Computed values

r²SCAN with half a core hole gives an O atom (neighbours Ga at 1.81 Å (which has 4 O), Zn at 1.84 Å (3 O), Zn at 1.91 Å (4 O)) in InGaZnO4 in a low-density amorphous state at 4.75 g/cm³ (defect-free, quenched sample 7, 1 eV broadening, energy scale calibrated to ZnO's measured peak) (remark: not checked against measurements; a learned potential made the glass) a peak cross-section of the O K-edge absorption (1st of 2 peaks) of 1.31 Mb and a peak cross-section of the O K-edge absorption (2nd of 2 peaks) of 0.54 Mb.